DFT results

Au<sub>2</sub>Cu<sub>2</sub>InSn<sub>3</sub> (#156) was studied in MACE-MPA-0 (machine-learned potential) (remark: doubtful: the cell and its end members may not have kept one structure), where its mixing enthalpy with respect to P-3m1 AuCuSn<sub>2</sub> and P-3m1 AuCuIn<sub>2</sub> equals -0.676 meV per atom. AuCuInSn (#156) was studied in DFT (PBE) (remark: doubtful: it includes the strain energy of another functional's geometry), where its mixing enthalpy with respect to P-3m1 AuCuSn<sub>2</sub> and P-3m1 AuCuIn<sub>2</sub> equals -8.543 meV per atom.